Simulation summary

Nb2InB (R-3m) was studied in r2SCAN meta-GGA, where its ε′(633 nm) equals 6.5 and its Im(ε) at 633 nm equals 20.
Zr2MnCoIr2Al2 (P-4m2) was studied in r2SCAN meta-GGA, where its ε′(633 nm) equals 12 and its Im(ε) at 633 nm equals 14.